First-principles data

Q: What does DFT (PBEsol) give for Al$_{3}$Sc (space group Pm$\bar{3}$m) (L12-ordered, fully relaxed [210] tensile test) (remark: the same calculation in r2SCAN missed its lab check)?
A: The ideal tensile strength (first maximum of the true stress) is 11.4 GPa.

Task: estimate the HSE06 hybrid DFT result for Ge on Zr's site next to Si on Zr's site in monoclinic ZrO2 (space group P21/c) (in its lowest form at each charge) (remark: not checked against measurements).
Answer: lowest principal value of the force dipole tensor at defect charge q = 0 (positive when it dilates the crystal) -18.3 eV, middle principal value of the elastic dipole tensor P$_{ij}$ at q = 0 (positive = expands the crystal) -5.1 eV and maximum eigenvalue of the elastic dipole tensor P$_{ij}$ for q = 0 (positive = expansive) 1.5 eV

Task: estimate the HSE06-D3(BJ)//r2SCAN+rVV10 result for the etch step (*O)SiF3 + FNO(g) → *ONO + SiF4(g) (FNO breaking the last Si-O back bond; once the site has reacted with 1 HF) on SiO$_{2}$(0001) (α-quartz, 9.7 geminal SiOH/nm²) (A$_{cell}$ = 1.44 nm²) (remark: r2SCAN+rVV10 missed its lab check on barriers; a lower path may exist).
Answer: activation barrier relative to the adsorbed reactants 1.16 eV, TS energy relative to isolated reactants 0.96 eV, reverse barrier from the adsorbed products 1.11 eV and largest forward energy span between any two states of the reaction profile, including desorption 1.16 eV

Q: What does harmonic transition-state theory on RPBE//rev-vdW-DF2 give for HCOOH* → CHOH* + O* on Ru(10$\bar{1}$5) with 8.9 × 10¹⁴ O atoms/cm² present beforehand (slab cell with a surface area of 1.35 nm²) (remark: the barrier may be too high, as the path starts above the reactants' lowest state; the layer rearranges into a higher form than its reference, and a lower one may exist; the search may have missed a lower arrangement of the layer)?
A: The log10 k$_{fwd}$ (s⁻¹) at 200 °C is -4.8, the log10 k$_{fwd}$ (s⁻¹) at 300 °C is -1.8, the log10 k$_{fwd}$ (s⁻¹) at 400 °C is 0.3 and the log10 of the probability of reaction per impinging gas molecule at 300 °C, provided the layer does not block it is -17.0.

Task: estimate the HISS result for a vacancy on the oxygen sublattice next to magnesium substituting for hafnium in monoclinic HfO$_{2}$ (space group P2$_{1}$/c) (O site, CN = 3 (Hf), d$_{avg}$ = 2.08 Å, M = 0 μB (q = +2), 1 μB (q = +1)) (remark: one charge is never the lowest (negative U); one vibration describes it poorly; such values missed their lab check).
Answer: effective phonon energy at charge +2, +2/+1 configuration coordinate 83 meV, mean number of phonons emitted (Huang–Rhys factor) on relaxing in charge state +1 from the charge +2 geometry 130 and effective phonon energy at charge +1, +2/+1 configuration coordinate 33 meV

Q: What does harmonic transition-state theory on optB88-vdW//rev-vdW-DF2 give for HCl* → Cl* + H* on Si-terminated TaSi$_{2}$(10$\bar{1}$2) with 5.2 Cl/nm² preadsorbed (slab cell with a surface area of 1.53 nm²) (remark: the same calculation in rev-vdW-DF2 missed its lab check on clean surfaces' barriers)?
A: The log10 k$_{fwd}$ (s⁻¹) at 200 °C is 9.7, the log10 k$_{fwd}$ (s⁻¹) at 300 °C is 10.1, the log10 k$_{fwd}$ (s⁻¹) at 400 °C is 10.4 and the log10(k$_{rev}$/s⁻¹) at 300 °C, per site at unit coverages is 0.0.

Task: estimate the r2SCAN-D4//rev-vdW-DF2 result for the transfer of 2 BeCl$_{2}$ units from the solid to the gas phase as Be$_{2}$Cl$_{4}$ (framework-type crystal in I41/acd with 16 f.u./primitive cell) (remark: the same calculation in rev-vdW-DF2 missed its lab check on differences between like compounds).
Answer: static energy of sublimation ΔE$_{sub}$, phonons and molecular vibrations excluded 159.5 kJ/mol and ΔH$_{subl}$ at T = 298 K 155.6 kJ/mol

Q: What does r2SCAN meta-GGA give for a self-supporting film (orientation (100), thickness 2.93 nm) of TiSi (space group Pnma) (36 atomic layers, Ti termination top and bottom, bulk-truncated d$_{12}$(Ti–Si) = 0.86 Å)?
A: The DOS at E$_{F}$ is 0.314 states/(eV atom).

Task: estimate the HSE06 hybrid DFT result for tantalum substituting for aluminum in α-Al$_{2}$O$_{3}$ (space group R$\bar{3}$c) (charge 0, spin 1, about C3 symmetry, nucleus: O with 4 Al at 1.86 to 2.00 Å, 3.22 Å from the atom with the most spin, mean of 3 alike).
Answer: isotropic hyperfine parameter a for ¹⁷O -1.24 MHz, ¹⁷O dipolar hyperfine coupling T (A∥ = a$_{iso}$ + 2T) -0.54 MHz, electric quadrupole interaction constant eQV_zz/h of O-17 2.32 MHz, quadrupolar asymmetry parameter η$_{Q}$ 0.46, spin density integrated over the atom's Voronoi cell 0.011 electrons and p-orbital spin population in the atom's PAW sphere 0.003 electrons

Q: What does r2SCAN meta-GGA give for Os migration by the vacancy mechanism in HfC (space group Fm-3m) (on Hf's site, paired with a vacancy of Hf) (remark: not checked against measurements; a lower path may be missing; activation energies built on it missed their lab check)?
A: The migration barrier in all three dimensions is 5.12 eV and the peak energy of the highest impurity–vacancy exchange step, measured from the most strongly bound impurity–vacancy pair is 4.94 eV.

Q: What does DD-PBE0 on HSE06 geometries give for gold substituting for gallium in ZB GaAs (charge +1, spin 3/2, about C3v symmetry, nucleus: Ga with 4 As at 2.45 to 2.47 Å, 4.04 Å from the atom with the most spin, mean of 3 alike) (remark: the ground state is unsure; the isotropic part lacks core polarization)?
A: The A$_{iso}$(⁶⁹Ga) is -5.45 MHz and the anisotropic part (A∥ − a$_{iso}$)/2 of the ⁶⁹Ga hyperfine interaction is 1.81 MHz.

Q: What does HSE06 on r2SCAN geometries give for an O atom (bonded to 2 In and 1 Zn; to 3 In and 1 Zn without the defect; 2.63 Å from the defect) at an O vacancy with one H 4.0 Å away (charge -1; as H on metal; the missing O was bonded to 2 In and 2 Zn; the metals nearest to the vacant site are In at 1.3 Å, In at 1.7 Å, In at 2.8 Å, Zn at 3.8 Å and Ga at 3.8 Å) in amorphous In-Ga-Zn oxide (In:Ga:Zn = 3:1:2) (remark: such values missed their lab check; a learned potential made the glass; metals trap two of the electrons, and in HSE06 such forms are almost never as stable as charge +1)?
A: The nuclear quadrupole coupling constant C_Q of ¹⁷O is 5.48 MHz.

Task: estimate the rev-vdW-DF2 result for the reaction cyclo[CH2CH2CH2CH2CH]* → cyclo[CH2CH2CH2CHCH]* + H* on Pt(111) (remark: this method missed its lab check).
Answer: transition-state energy relative to the adsorbed reactant 0.49 eV

Task: estimate the LAK on r2SCAN geometries result for an O atom (bonded to 3 Ga at 1.86 to 2.08 Å) in amorphous oxide of In and Ga in the atomic ratio 1:5 (quenched structure 5, no defects) (remark: such values missed their lab check; a learned potential made the glass).
Answer: nuclear quadrupole coupling constant C_Q of ¹⁷O 3.80 MHz

Q: What does r2SCAN on r2SCAN+rVV10 geometries give for a surface Zn atom (bonded to 4 O; 1.2 Å below the adsorbate-free surface's top heavy atom; one of 3 alike) beside the adsorbed product of the step O-H* + InMe2(dmp) → O-InMe(dmp)* + CH4 (dmp = 3-dimethylaminopropyl) on hydroxylated wurtzite ZnO(0001), with 5.6 bridging OH per nm² (coverage 0.92 per nm²) (remark: the slab has an unscreened polarization field; the product may have lower forms)?
A: The ground-state Bader charge of Zn is 1.29 e, the Q$_{Bader}$ of Zn (final state, incl. core-hole charge) is 1.85 e and the range of initial-state Zn 2p3/2 core-level shifts among like atoms (max − min) is 0.28 eV.

Q: What does DFT (PBEsol) give for Ir self-diffusion along the coincidence interface of Ir(111) with Ta-terminated WC-type TaN(0001) (16:13 coincidence cell, rotation angle 13.9°, TaN strained by 2.7% and 2.7%) (remark: the same calculation in r2SCAN missed its lab check; an idealized interface)?
A: The Q = E$_{f}$ + E$_{m}$ along [$\bar{1}$01] (E$_{f}$ = 0 if no defect must form) is 3.31 eV, the Q = E$_{f}$ + E$_{m}$ along [1$\bar{2}$1] (E$_{f}$ = 0 if no defect must form) is 3.31 eV and the minimum activation energy over directions, referenced to bulk diffusion is -1.39 eV.

Task: estimate the RPBE-D3(0) on r2SCAN+rVV10 geometries result for one H$_{2}$S molecule on a freestanding single h-BN layer with a 10-atom fused double-ring pore whose 8 rim atoms are each mono-H-terminated (the defect, once relaxed, is different on its two sides, one of which is termed upper) (remark: r2SCAN+rVV10 missed its lab check on the few such cases measured).
Answer: upper-side physisorption binding energy, negative if binding is favourable -0.300 eV

Task: estimate the r2SCAN+rVV10 result for a loss peak (mostly the symmetric C-H stretch of CH3 bonded to O) in the infrared difference spectrum (after less before, reacting groups only, field normal to the surface, 20 cm-1 line width) of the step OMe* → O* + CH3* (earlier: OMe is adsorbed alone) on clean (111) surface of rhodium (1.0 nm² per periodic cell) (remark: such values missed their lab check in r2SCAN+rVV10; the product may have lower forms).
Answer: ω$_{harm}$ 2998 cm⁻¹

Task: estimate the HISS result for interstitial C near SiO$_{2}$ on the (0001)/(000-1) faces of 4H-SiC, model 3 (depth 4.9 Å in the amorphous SiO$_{2}$ from interface 1 with the Si-face (0001) 4H-SiC, bonds to 1 O and 1 Si when charged +2, to 1 O and 2 Si when charged -1) (remark: one site in one model; includes a wider rearrangement of the stack; the same calculation in HSE06 missed its lab check).
Answer: effective Hubbard correlation energy U of the defect at charge 0 2.35 eV

Task: estimate the PBEsol on HSE06 geometries result for manganese substituting for gallium next to indium substituting for gallium in alpha-GaN (charge -1, spin 5/2, about Cs symmetry, nucleus: Mn with 4 N at 2.06 to 2.07 Å, part of the defect and with the most spin) (remark: not checked against measurements).
Answer: e²Qq/h (⁵⁵Mn) -7.08 MHz

Task: estimate the HSE06-D3(BJ) on r2SCAN+rVV10 geometries result for a lone S atom on free-standing monolayer h-BN with a four-atom defect hole consisting of one B site and its three neighbouring sites (permeation TS) (remark: bonds of the sheet break open).
Answer: theoretical Γ-point band gap (68-atom sheet supercell) 4.53 eV

Task: estimate the HSE06 on r2SCAN geometries result for an O atom (bonded to 1 In and 3 Zn; 2.96 Å from the defect) at an O vacancy holding one H (charge -1; as H on metal; the missing O was bonded to 3 In; nearest metals In at 1.7 Å, In at 1.8 Å, In at 2.2 Å, Zn at 3.1 Å and In at 3.2 Å) in InGaZnO$_{4}$ in the amorphous state (remark: such values missed their lab check; a learned potential made the glass; it may ionize in a larger cell; metals trap two of the electrons, and in HSE06 such forms are almost never as stable as charge +1).
Answer: nuclear quadrupole coupling constant C_Q of ¹⁷O 1.82 MHz

Q: What does PBEsol ΔSCF on HSE06 geometries give for a Si atom (bonded to 3 O at 1.59 to 1.61 Å and 1 F at 1.63 Å; bonded to the added F; 1.3 Å into the amorphous SiO2 from the interface) at an O vacancy with added 2 F (charge 0; 0.5 Å into the amorphous HfO2 from the interface) in a stack of amorphous HfO2 on amorphous SiO2 (remark: atoms' shifts narrowly missed their lab check; one small model of the interface; includes a wider rearrangement of the stack; the frozen core made Si's shifts 12% too large in test molecules)?
A: The Si 2p binding energy shift relative to the average inside the defect-free amorphous SiO$_{2}$ is 0.82 eV, the initial-state term of the Si 2p XPS chemical shift, measured from the mean peak position within the amorphous SiO$_{2}$ layer of the model without the defect is 0.88 eV and the final-state shift ΔE$_{FS}$(Si 2p) vs. the mean line inside a-SiO$_{2}$ without the defect is -0.06 eV.

Task: estimate the rev-vdW-DF2 result for the reaction H2* + Cl* → HCl* + H* on Si-terminated C54-TiSi2(111) precovered with 10.3 Cl per nm² (slab cell with a surface area of 1.36 nm²) (remark: this method missed its lab check on clean surfaces' barriers; the surface itself rearranges; the layer rearranges into a lower form than its reference; an adsorbed state may be short-lived; the layer has a lower arrangement that the search missed; the barrier may be far too high, as the path may not begin at the reactant's lowest pose; may include a further rebuilding of the surface; a lower path, on which other bonds change too, may exist).
Answer: activation barrier from reactants adsorbed at infinite separation 1.51 eV and reverse barrier height, E$_{b}$,rev, from products at infinite separation on the surface 1.27 eV

Task: estimate the RPBE//rev-vdW-DF2 result for the reaction Al(CH3)2ClF* → Al(CH3)2Cl* + F* on Al-terminated D023-ZrAl3(110) (remark: this method puts whole depositions too far uphill).
Answer: energy change of the surface reaction, each species adsorbed on its own 0.34 eV

Task: estimate the ωB97M-V/SMD//B3LYP-D4 result for the third intermediate in the aqueous cleavage of the Si-N bond of Si(NH2)3-N(SiH3)2 (a cluster model of silicon nitride) by water (helped by acetic acid) (3 further explicit waters, etchant at 1 mol/L, associative path; at this point: adduct).
Answer: bond order (Wiberg) of the Si–N linkage to the departing fragment 0.39, partial charge on the central Si from IAO population analysis 1.72 e, IAO partial charge of the leaving nitrogen atom -1.12 e and Wiberg bond index of the newly formed Si–O bond 0.69

Task: estimate the ωB97M-V/SMD//B3LYP-D4 result for Si–Sb bond cleavage in SiF$_{3}$–SbH$_{2}$ (cluster model of Sb-doped Si) by aqueous OH⁻ (1 M etchant, 3 more waters treated explicitly, associative channel) (remark: this method missed its lab check; the change with temperature is unreliable).
Answer: activation free energy at 80 °C (largest rise from the reactants or any earlier minimum) 44.4 kJ/mol and base-10 logarithm of the per-bond Eyring rate in s⁻¹ at 80 °C and an etchant concentration of 1 mol L⁻¹ 6.3

Task: estimate the r2SCAN+rVV10 result for an O vacancy near the interface of SiO2 on relaxed Si0.25Ge0.75(001) (1.4 Å into the amorphous SiO2 from interface 1, total charge 0, reaction: Si-Si + H2 → Si-H + H-Si) (remark: one path at one site in one model; the reactants have a lower arrangement; the products have a lower arrangement; not checked against measurements).
Answer: reaction energy ΔE$_{r}$ (E$_{FS}$ − E$_{IS}$) 0.73 eV

Task: estimate the r2SCAN meta-GGA result for phosphorus substituting for silicon next to phosphorus substituting for germanium in zinc-blende SiGe (space group F$\bar{4}$3m) (an ordered alloy, charge 0, C3v symmetry, atom: the defect's P nearest to Si, with 3 Si as neighbours).
Answer: largest principal self-force constant with all other atoms frozen 15.2 eV/Å², on-site IFC (intermediate axis, other atoms fixed) 15.2 eV/Å² and on-site force constant along the softest direction (all other atoms fixed) 3.50 eV/Å²

Task: estimate the PBEsol on rescaled r2SCAN geometries result for a self-supporting film (orientation (100), thickness 1.84 nm) of NbP (space group I4$_{1}$md) (number of atomic layers N = 11) (remark: this method missed its lab check on elements' work functions).
Answer: electron work function 4.64 eV

Q: What does ωB97M-V//ωB97X-D3(BJ) give for the vapor-phase conversion of In(CH$_{3}$)$_{3}$ to In(N(CH$_{3}$)$_{2}$)(CH$_{3}$)$_{2}$ by protonolysis with HN(CH$_{3}$)$_{2}$ (byproduct CH$_{4}$) (remark: this method missed its lab check on activation energies)?
A: The H(TS) − H(separated reactants) at 298 K on the singlet (S = 0) surface is 59.8 kJ/mol.

Q: What does r2SCAN+rVV10 give for Pca2₁ Hf$_{0.5}$Zr$_{0.5}$O$_{2}$:C (3.12% anion-site substitution, 3.12% of O sites vacant for charge compensation) (stress-free cell, one SQS of composition Hf$_{16}$Zr$_{16}$C$_{2}$O$_{60}$, uniform +P to -P reversal, polar ↔ spacer layers) (remark: this method missed its lab check; real films switch at far lower fields)?
A: The intrinsic coercive field for forward switching, from the steepest slope of the energy path is 8.8 MV/cm and the intrinsic E$_{c}$ from the steepest slope of the path (backward) is 3.6 MV/cm.